PBEsol predicts that CuAgInGaO$_4$ [No. 156] (remark: doubtful: it includes the strain energy of another functional's geometry) has an energy of formation of -1.20 eV/atom. GFN1-xTB (tight binding) predicts that Ge$_3$Si$_5$ [No. 156] has a volume of 22.8 Å³/atom. PBE predicts that IrNi$_3$Si$_2$ [No. 164] (same cell size and shape as CoNi$_3$Si$_2$) has a mean distance to the nearest neighbour of 2.334 Å and a mean distance from the Ir site to its 14 nearest neighbours of 2.584 Å. PBEsol predicts that B20 CoSi [P213] has a volume of 10.6 Å³/atom. PBEsol gives ScAlN$_2$ [No. 33] (-2.25% equibiaxial strain in (100)) a volume of 11.7 Å³/atom. PBEsol predicts that HgGa$_2$S$_4$ [No. 39] has an energy of formation of -0.55 eV/atom. r2SCAN gives TaNb$_2$C$_3$ [No. 71] (-1% equibiaxial strain in (001)) a density of states within about 0.2 eV of the Fermi level of 0.315 states/eV per atom, an energy relative to the unstrained cell of 4.727 meV/atom and a mean in-plane stress, positive in tension of -6.942 GPa. r2SCAN gives Al$_2$Ir [No. 123] (remark: doubtful) a mean Fermi velocity of 9.855 10⁵ m/s.